First-principles data

Li₆NiN₃ (Cmcm, orthorhombic) by r²SCAN → density 2.29 g/cm³, cohesive energy 3.16 eV/atom, states at Fermi level 0.16 per eV per atom
Ra₂FeRuO₆ (P6̄m2, hexagonal) by r²SCAN+U → density 8.09 g/cm³, energy above competing phases -29 meV/atom
ThScAl (I4/mmm, tetragonal) by r²SCAN → density 6.47 g/cm³, cohesive energy 4.77 eV/atom, states at Fermi level 0.96 per eV per atom
NaCrAs (P4/nmm, tetragonal) by r²SCAN+rVV10 → density 4.30 g/cm³, energy above competing phases -3 meV/atom, cohesive energy 3.07 eV/atom, states at Fermi level 0.50 per eV per atom